First-principles data

Formula & Symmetry & Case & Theory & Remark & Result & observed \\
\hline
Zr2Br5Cl & Amm2 & Ti substituting for Zr, 1 in 8 & B3PW91 & doubtful: the k-mesh, or the interpolation on it, may be too coarse & theoretical largest energy gap near the Fermi level 0.621 eV; theoretical gap between the highest occupied and lowest unoccupied levels 0.000 eV & - \\
zirconium iron phosphide (ZrFeP) & Pnma, No. 62 & - & HSE06 hybrid DFT & - & N(E) within ~0.4 eV of E$_F$ 0.459 states/eV per atom & - \\
Hf$_3$NbCN$_2$ & Imm2, No. 44 & (010) surface, 9.0 Å film & HSE06 hybrid DFT & - & work function φ 3.0 eV & - \\
Ti$_3$FePd$_{12}$ intermetallic & P$\bar{6}$m2, No. 187 & neutral titanium vacancy defect (Vac$_{\mathrm{Ti}}$) (site 1 of 2), 48-atom cell & DFT (PBEsol) & doubtful & net spin magnetization integrated over the cell 12.38 μB & - \\
lanthanum cobalt phosphide (LaCo$_2$P$_2$) & P4/nmm, No. 129 & - & r2SCAN meta-GGA & - & net magnetization 0.2 μB per atom & LaCo2P2 (I4/mmm): saturation moment per atom = 0.16 μB \\
Ta$_4$V$_3$Rh intermetallic & P4/mmm, No. 123 & tungsten atom occupying a tantalum lattice site (W$_{\mathrm{Ta}}$), 1 in 16 & r²SCAN+SOC & - & N(E) within ~0.4 eV of E$_F$ 1.017 states/eV per atom & - \\
Sr$_2$Ni$_3$ intermetallic & Cmce, No. 64 & (110) surface, 6.7 Å film & r2SCAN meta-GGA & - & work function φ 2.8 eV & - \\
Ca$_3$Mg$_3$In$_2$Ga intermetallic & P$\bar{6}$2m, No. 189 & - & r²SCAN+D3(BJ)-ATM & - & V/N 26 Å^3/atom & - \\
mercury zinc telluride (Hg$_5$ZnTe$_6$) & Pmm2, No. 25 & indium atom occupying a mercury lattice site (In$_{\mathrm{Hg}}$) (site 1 of 3), 1 in 10 & SOGGA & - & theoretical gap between the highest occupied and lowest unoccupied levels 0.000 eV & - \\
Si$_2$CN$_4$ & Aea2, No. 41 & nickel atom occupying a silicon lattice site (Ni$_{\mathrm{Si}}$), 12.5% Ni & PBEsol+DMFT & - & long-time d-shell moment in the paramagnet (maximum over sites) 1.412 μB; maximum instantaneous local moment of a d shell 1.761 μB & - \\
strontium tin oxide (SrSnO$_3$) & Imma, No. 74 & carbon atom occupying an oxygen lattice site (C$_{\mathrm{O}}$) (3-fold site), 1 in 18 & r²SCAN+D3(BJ) & - & net spin magnetization integrated over the cell 2 μB; maximum local spin moment 1.243 μB & - \\
Mg$_3$RhGa$_2$ intermetallic & Immm, No. 71 & (001) surface, 7.7 Å film & WC & - & theoretical VBM–CBM gap 0.0 eV & - \\